Calculated properties

1. W self-diffusion along the Σ13 (431)[-111] symmetric tilt grain boundary in bcc W: DFT (PBEsol) (remark: the same calculation in r2SCAN missed its lab check) formation energy of the W vacancy 2.20 eV, formation energy of the W self-interstitial 2.64 eV